Calculated properties

CaLaNi2As2 (P-3m1, trigonal) by r2SCAN → formation energy -1.1 eV/atom
Cs2Cu2IrO6 (R-3m, rhombohedral) by r2SCAN → formation energy -1.0 eV/atom
CaPd4B (Pnma, orthorhombic) by r2SCAN → formation energy -0.6 eV/atom
C26H42N4 (P-1) by r2SCAN+rVV10 → formation energy -0.1 eV/atom